Computed values

amorphous InGaZnO4 cooled from the melt at 270 K/ps, O atom (bonded to 1 In, 2 Ga and 1 Zn at 1.88 to 2.34 Å), quenched sample no. 5, free of defects / r2SCAN with semicore states (remark: such values missed their lab check; a learned potential made the glass) / oxygen-17 quadrupolar coupling C_Q -3.02 MHz
Hg + Tl system (two neutral atoms in free space), lowest-energy state found, separate α and β spatial orbitals / scalar-relativistic r2SCAN / net unpaired electron count at an internuclear distance of 1.6 Å 1 / net unpaired electron count at an internuclear distance of 1.8 Å 1 / net unpaired electron count at an internuclear distance of 2 Å 1 / net unpaired electron count at an internuclear distance of 2.2 Å 1 / net unpaired electron count at an internuclear distance of 2.4 Å 1 / net unpaired electron count at an internuclear distance of 2.6 Å 1
a shorted capacitor of wurtzite AlN (0001) between IrAl(110) electrodes, 8 cation planes thick, CsCl-type IrAl strained to fit the film, abrupt single-domain model, polarized from bottom to top, with one N moved from the film's outermost layer into the electrode at the bottom interface, one per 83 Å², neutral cell / PBEsol on r2SCAN+rVV10 geometries (remark: not checked against measurements; the electrode is strained by up to 5.8%; an electrode reconstructed) / energy cost of moving the N atom from the film into the electrode 3.27 eV
the aqueous conversion of [VO2(C4H4O6)(H2O)]⁻ (distorted trigonal bipyramidal, singlet, ligand bound by 1 alcohol O and 1 carboxyl O, protonated at alcohol O and carboxyl O) to [VO(C4H4O6)(OH)2]⁻ (trigonal bipyramidal, singlet, ligand bound by 1 alcohol O and 1 carboxyl O, protonated at alcohol O and carboxyl O), balanced by liquid water; ligand, in any protonation state: L-tartrate / r2SCAN-D4/SMD//B3LYP-D4 with no outer waters (remark: not checked against measurements) / ΔG° at 25 °C -7.3 kJ mol⁻¹
SiCl3 on Si-terminated HfSi(210) (b < c < a setting) / optB88-vdW//rev-vdW-DF2 (remark: the same calculation in rev-vdW-DF2 missed its lab check) / E_form (ref. HCl(g), SiH4(g), H2(g)) -4.38 eV
an isolated pair of neutral Rb and Cs atoms, lowest electronic state found, head-on collision, by centre-of-mass energy / scalar-relativistic ωB97M-V (remark: not checked against measurements) / r_min(E = 1 eV) 2.774 Å / r_min(E = 3 eV) 2.435 Å / r_min(E = 10 eV) 2.043 Å / r_min(E = 30 eV) 1.682 Å / r_min(E = 100 eV) 1.294 Å / r_min(E = 300 eV) 0.973 Å
Si–N bond cleavage in the silicon oxynitride cluster model Si(OSiH3)3-NHSiH3 by HF in aqueous solution, 3 extra explicit H2O, [etchant] = 1 M, associative pathway / ωB97M-V/C-PCM//B3LYP-D4 (remark: this method missed its lab check; the change with temperature is unreliable; ωB97M-V's Si-N barriers are far below those from measured etch rates) / log10 of the per-bond transition state theory rate in s⁻¹ at 80 °C in 1 M etchant 1.4
W(110) without adsorbates, one impact of a neutral 25 eV F atom, at normal incidence, aiming point 0.1 Å from the highest W atom, line of incidence 0.10 Å from surface W and 1.48 Å from W at a depth of 2.1 Å, substrate at 0 K, when the force on the projectile peaks / r2SCAN (remark: not checked against measurements; the pseudopotentials make the closest collision's repulsion too high; one trajectory, not a mean) / E_pot relative to the resting slab plus the isolated projectile 22.93 eV
amorphous In-Ga-Zn oxide (In:Ga:Zn = 5:1:6), Zn atom (bonded to 5 O; 2.93 Å from the defect) at interstitial H (charge -1; as a hydroxyl; nearest metals Zn at 2.1 Å, In at 2.4 Å, Zn at 2.5 Å, Zn at 2.6 Å and Zn at 2.9 Å) / r2SCAN (remark: not checked against measurements; a learned potential made the glass; the structure isn't a minimum in HSE06; it may ionize in a larger cell; metals trap two of the electrons, and in HSE06 such forms are almost never as stable as charge +1; includes a lasting rearrangement of the glass; without the cell's charged background, about 0.2 eV higher per unit of positive charge; with the core hole its sign may differ) / initial-state Zn 1s core-level binding energy shift relative to the Zn average in the defect-free film 0.16 eV / initial-state zinc 1s core-electron binding energy minus that of the same atom without the defect 0.15 eV
deprotonation of [Co(C3H4N2)(H2O)5]²⁺ in water to give [Co(C3H4N2)(OH)(H2O)4]⁺ and H⁺, ligand, in any protonation state: pyrazole / r2SCAN-D4/SMD//B3LYP-D4 with 12 explicit outer waters (remark: the same calculation in ωB97M-V/SMD missed its lab check; the method's mean absolute error on like measurements is 2.6 log units) / dissociation constant (pKa, 25 °C) 5.1
unsupported (101) nanosheet comprising 8 cationic layers of orthorhombic Pca21-ZrO2, polar axis [001], (1×2) surface cell of 74 Å² with 3 × (OH⁻ adsorbed on the P+ surface, H⁺ on the P− surface) / r2SCAN+rVV10 (remark: not checked against measurements) / ratio of mid-film to bulk polar displacement along the bulk polar direction 139 % / mid-film cation–anion polar displacement (in-plane magnitude) 0.264 Å / cation off-centering with respect to the anion sublattice in the middle of the film, toward the positive face 0.304 Å
dissociation of adsorbed HCOOH into adsorbed CHOH and O on Cl-precovered Mo(110) (5.3 Cl atoms per nm²), 1.12 nm² of surface per periodic cell / RPBE//rev-vdW-DF2 (remark: the barrier may be too high, as the path starts above the reactants' lowest state; the layer rearranges into a higher form than its reference, and a lower one may exist) / reverse barrier height, E_b,rev, from products at infinite separation on the surface 1.19 eV / transition-state energy relative to that on the clean surface, both referenced to the gas phase 0.59 eV
gas-phase reaction Ga(tBu)3 + NH3 → Ga(tBu)2(NH2) + isobutane / CCSD(T)//PBE0-D3(BJ) (remark: not checked against measurements) / reaction enthalpy ΔH_r at T = 298 K -87.4 kJ mol⁻¹
Nb(110) with 7.3 F per nm² on its terrace, etch step *NbO + *F → NbOF(g) (the Nb is an adatom, and takes F from the terrace), 1.23 nm² cell / RPBE//r2SCAN+rVV10 (remark: not checked against measurements) / activation energy of the reverse reaction, measured from the adsorbed products 0.41 eV
aqueous Ge-O scission with HF as the etching species (GeF3-OGe(OH)3 cluster for GeO2), explicit solvation by 3 further H2O, 1 mol dm⁻³ etchant, associative mechanism as an alternative to the lowest route found / LC-ωPBE-D3(BJ)/SMD//B3LYP-D4 (remark: this method missed its lab check; rough, as a constrained structure stands in for a saddle) / Gibbs energy of activation at 25 °C taken as the largest increase from the reactants or any preceding minimum 33.9 kJ mol⁻¹
CH3NH2 adsorbed on N/Ti-terminated TiN(100) / optB88-vdW//rev-vdW-DF2 (remark: the same calculation in rev-vdW-DF2 missed its lab check on binding energies) / Gibbs adsorption energy within the harmonic approximation at 200 °C and 10 Pa 0.18 eV / Gibbs adsorption energy within the harmonic approximation at 300 °C and 10 Pa 0.42 eV / Gibbs adsorption energy within the harmonic approximation at 400 °C and 10 Pa 0.66 eV
single W atom on freestanding 1T-PtS2 monolayer with one S vacancy in the top S layer, relaxed adsorption configuration, approached from below / r2SCAN+rVV10 (remark: the spin state depends on the k-mesh) / Hirshfeld spin moment of W 2.12 μB / net magnetic moment (spin) 6 μB
anatase polymorph of TiO2 with 1 O-site vacancy and substitution of 2 Ti by Al per 12 formula units, single SQS, zero stress, space group P1 / r2SCAN+rVV10 (remark: not checked against measurements) / average bond length d_av of Ti 1.923 Å / shortest Ti bond length 1.751 Å / effective coordination number of Ti 5.5 / maximum displacement d_max of Ti from its ideal site 0.32 Å / average bond length d_av of Al 1.868 Å / shortest Al bond length 1.770 Å
W monomer on Al(111) / transition-state theory on PBEsol (remark: the same calculation in r2SCAN+rVV10 missed its lab check on barriers; functionals disagree on its spin; the prefactor is assumed, and may be tenfold off; only a scale, as the barrier is under 3 kT) / Γ_ex per path for adatom exchange with a surface atom at 250 °C 8.7e+11 s⁻¹ / Γ_ex per path for adatom exchange with a surface atom at 400 °C 2e+12 s⁻¹
monoclinic HfO2 [P21/c], S on O's site next to interstitial N, charge -3, on the O site with 3 Hf at 2.04 to 2.14 Å / r2SCAN / Bader charge of one Hf atom 3.9 Å from the defect center 2.52 e / Bader charge of one O atom 3.9 Å from the defect center -1.28 e / Bader charge of one O atom 4.0 Å from the defect center -1.29 e / Bader charge of one O atom 4.1 Å from the defect center -1.35 e / Bader charge of one O atom 4.2 Å from the defect center -1.35 e / Bader charge of one Hf atom 4.7 Å from the defect center 2.64 e
bimolecular gas-phase exchange In(CH3)3 + AlI3 → In(CH3)2I + Al(CH3)I2 / ωB97X-D3(BJ) / change in entropy from reactants to products at 298 K and 1 bar 13.8 J/(mol K) / zero-point energy correction to the reaction enthalpy 2.3 kJ mol⁻¹
the reaction H2O* + Cl* → HCl* + OH* on Si-terminated CoSi2(111) / harmonic transition-state theory on RPBE//rev-vdW-DF2 (remark: a lower minimum lies just before the saddle; no saddle was found on the path) / log10 k_fwd (s⁻¹ per site, unit coverages) at 200 °C 12.8 / log10 k_fwd (s⁻¹ per site, unit coverages) at 300 °C 12.9 / log10 k_fwd (s⁻¹ per site, unit coverages) at 400 °C 13.1
Bi3SbTe6 [R-3m], interstitial Al, an ordered alloy / HSE06 (remark: a lower state may be missing; spin-orbit coupling matters here, and is left out; this method missed its lab check) / ε(3+/1+) − E_v 0.35 eV / E_c − ε(3+/1+) 0.33 eV
Mo(110), with half a layer of O in threefold hollows (2×1) versus amorphous HfO2 with 6.7 OH per nm², initial uptake of tetrakis(dimethylamido)hafnium with no inhibitor, precursor at 10 Pa / transition-state theory on optB88-vdW//r2SCAN+rVV10 (no better than guessing on published processes) (remark: r2SCAN+rVV10 missed its lab check on sticking probabilities; first steps on ideal surfaces, not a film's selectivity; one patch of a glass that a learned potential made; this approach missed its lab check on selectivity; uptake on O-covered Mo may be too high) / log10 of the uptake rate on O-covered Mo over that on HfO2 (150 °C) 0.0 / log10 of the uptake rate on O-covered Mo over that on HfO2 (250 °C) 0.0 / log10 of the uptake rate on O-covered Mo over that on HfO2 (350 °C) 0.0